Computed values

WMo in R-3m; DFT-PBE; volume per atom 16.4 Å³ per atom
ordered Mg0.625Zn0.375S in R3m; DFT-PBEsol; volume per atom 16.8 Å³ per atom
SnZrN2 in Ima2; PET-OMAD-S (machine-learned potential); volume per atom 17.0 Å³ per atom
SbTe in Fm-3m; SevenNet-l3i5 (machine-learned potential); volume per atom 31.8 Å³ per atom
Hf3CoAu5 in R-3; DFT-PBE; volume per atom 18.2 Å³ per atom
nickel trialuminide in R-3m, under biaxial strain of -0.75% in the (0001) plane; EAM (force field); volume per atom 14.0 Å³ per atom
Ta3NbC3Si in Immm; DFT-PBE; volume per atom 12.7 Å³ per atom
Zr2Ta3C5 in R-3m, -3.6% biaxial strain in the (0001) plane; MACE-MPA-0 (machine-learned potential); volume per atom 11.3 Å³ per atom